Task: estimate the HSE06 result for WHgO4 (C2/c, #15).
Answer: calculated minimum direct band gap 4.08 eV

Task: estimate the r2SCAN+rVV10 result for AgSr2PBr2 (R-3m, #166).
Answer: heat of formation -1.62 eV/atom